Simulation summary

r2SCAN+rVV10 run on Ba2(OH)3I [P-62m] finished: theoretical density = 4.86 g/cm3, cohesive energy per atom = 4.41 eV/atom
r2SCAN meta-GGA run on Ca1 Cu1 H6 Os1 [R3m, rhombohedral] finished: theoretical density = 5.80 g/cm3, ΔE vs. competing phases = 225 meV per atom, cohesive energy per atom = 3.25 eV/atom, N(E_F) = 0.29 per eV per atom
r2SCAN meta-GGA run on 4Hb-TaSe2 finished: theoretical density = 8.12 g/cm3, ΔE vs. competing phases = 17 meV per atom, cohesive energy per atom = 5.26 eV/atom, N(E_F) = 0.54 per eV per atom [measured: TaSe2 (α): density 8.6 g/cm³]
r2SCAN+rVV10 run on ordered Cd0.5Zn0.5As2 [F222, orthorhombic] finished: theoretical density = 5.76 g/cm3, cohesive energy per atom = 2.68 eV/atom
r2SCAN+rVV10 run on Cs1 O12 Te4 Tl7 [P1, triclinic] finished: theoretical density = 7.58 g/cm3, ΔE vs. competing phases = 6 meV per atom, cohesive energy per atom = 3.65 eV/atom
r2SCAN+rVV10 run on Br4 Cl1 La1 O4 [P1, triclinic] finished: theoretical density = 4.36 g/cm3, ΔE vs. competing phases = 240 meV per atom, cohesive energy per atom = 3.14 eV/atom
DFT (PBEsol) run on As2 Ba1 Pd1 Rh1 [I-4m2, tetragonal] finished: theoretical density = 7.76 g/cm3, N(E_F) = 0.86 per eV per atom
rev-vdW-DF2 run on Lu1 Pt2 Te6 [P-3m1, trigonal] finished: theoretical density = 9.06 g/cm3, ΔE vs. competing phases = 13 meV per atom, N(E_F) = 0.25 per eV per atom